Calculated properties

Calculations on the metal atom (of those within 4 Å) whose 1s level changes most at interstitial H (charge +1) in amorphous InGaZnO4 generated with a cooling rate of 270 K/ps with LAK on r2SCAN geometries (remark: such values missed their lab check; a learned potential made the glass; some sites include a lasting rearrangement of the glass) yield a size of the quadrupole coupling C_Q of ⁶⁷Zn (mean over 13 sites where that is Zn) of 34.0 MHz, a size of the quadrupole coupling C_Q of ⁶⁷Zn (lowest of 13 sites where that is Zn) of 16.5 MHz, a size of the quadrupole coupling C_Q of ⁶⁷Zn (highest of 13 sites where that is Zn) of 52.8 MHz, a scatter (1σ) of the size of the quadrupole coupling C_Q of ⁶⁷Zn (over 13 sites where that is Zn) of 12.3 MHz and a size of the quadrupole coupling C_Q of ⁶⁷Zn (mean over the 8 sites where it's bonded to 4 O) of 28.6 MHz.